## Al2GaBa2 in No. 12
r²SCAN results
real relative permittivity (n² − k²) at 633 nm: 2.4
imaginary dielectric function ε_2(633 nm): 13